We ran transition-state theory on rev-vdW-DF2//r2SCAN+rVV10 on the reaction Ta-N-H* + AlCl3 → Ta-N-AlCl2* + HCl (next cycle's ligand exchange; following N-H* + TaCl5 → N-TaCl4* + HCl and then N-TaCl4* + NH3 → N-TaCl3(NH2)* + HCl and then N-TaCl3(NH2)* + NH3 → N-TaCl2(NH2)2* + HCl and then N-TaCl2(NH2)2* + NH3 → N-TaCl(NH2)3* + HCl and then N-TaCl(NH2)3* + NH3 → N-Ta(NH2)4* + HCl; the grafted Ta is bonded to one NH of the surface) on β-Si3N4(0001) with NH2 at 6.0 × 10¹⁴ cm⁻² and NH at 6.0 × 10¹⁴ cm⁻² (1.50 nm² cell) (remark: r2SCAN+rVV10 missed its lab check on barriers; a higher saddle may lie on the way; a lower path may exist; the products lie above the transition state) and found that its lg k, k in s⁻¹, for barrier crossing from an intermediate at 100 °C is -2.9, its lg k, k in s⁻¹, for barrier crossing from an intermediate at 200 °C is 0.4, its lg k, k in s⁻¹, for barrier crossing from an intermediate at 300 °C is 2.6 and its lg k, k in s⁻¹, for barrier crossing from an intermediate at 400 °C is 4.1. When the surface obtained by adsorbing 14.4 HCl per nm² on bare a-Al2O3 (1.11 nm² cell) is calculated with r2SCAN+rVV10 (remark: a rebuilt layer, which a real surface needn't reach; one patch of a glass that a learned potential made), the Bader charge state (average net charge) of newly added Cl attached to 1 Al is -0.80 e and the average Cl-Al distance for added Cl with 1 bonded Al neighbors is 2.148 angstrom. When SiC (F-43m) (in uniaxial strain normal to (100), lateral lattice held) is calculated with r2SCAN, the bond distance r_Si–C (bond with the largest elongation, ε_tensile = 0%) is 1.886 angstrom, the bond distance r_Si–C (bond with the largest elongation, ε_tensile = 1.2%) is 1.893 angstrom, the bond distance r_Si–C (bond with the largest elongation, ε_tensile = 3%) is 1.905 angstrom, the bond distance r_Si–C (bond with the largest elongation, ε_tensile = 6%) is 1.924 angstrom, the bond distance r_Si–C (bond with the largest elongation, ε_tensile = 9%) is 1.944 angstrom and the bond distance r_Si–C (bond with the largest elongation, ε_tensile = 12%) is 1.964 angstrom. We ran PW6B95-D3(BJ)//ωB97X-D3(BJ) on the gas-phase silylation Co(EtCp)2 + SiH4 → Co(EtCp)(SiH3) + EtCpH (EtCpH: 1-ethylcyclopentadiene) (remark: not checked against measurements) and found that its enthalpy of activation at 298 K relative to the separated reactants on the quartet path is 168.3 kJ mol⁻¹.